When Li6Sb2O7 in P1 is calculated with DFT (r2SCAN), the magnetic moment per atom is 0.00 μB/atom.

We ran DFT (r2SCAN) on Zn2VHf in Fm-3m, No. 225 and found that its magnetic moment per atom is 0.00 μB/atom.

We ran r2SCAN+rVV10 on SnS3 in Pnma, No. 62 and found that its magnetic moment per atom is 0.00 μB/atom.

When Hg2SiSF6 in Fd-3m is calculated with DFT (r2SCAN), the magnetic moment per atom is 0.00 μB/atom.

We ran r2SCAN+rVV10 on Y2TiO7 in Pnma, No. 62 and found that its magnetic moment per atom is 0.00 μB/atom.

We ran DFT (r2SCAN) on R-MnO2 and found that its magnetic moment per atom is 0.00 μB/atom.

When SnIn4Co2Zr4 in P2/m, No. 10 is calculated with DFT (r2SCAN), the magnetic moment per atom is 0.00 μB/atom.

When CuBS2 in P-42m, No. 111 is calculated with DFT (r2SCAN), the magnetic moment per atom is 0.00 μB/atom.